DFT results

| Compound | Symmetry | Theory | Formation energy from the elements [eV atom⁻¹] |
|---|---|---|---|
| Al₂LiTe₄ | P-3m1 | r2SCAN+rVV10 | -0.55 |
| Mg₂OSe | Pmmn | r2SCAN | -2.15 |